Simulation summary

Q: What does HSE06 hybrid DFT give for Sr5V2N6 in C2/c, no. 15?
A: The calculated band gap is 1.20 eV.

Task: estimate the HSE06 hybrid DFT result for LiC2O2 in C2/m, no. 12.
Answer: calculated band gap 3.70 eV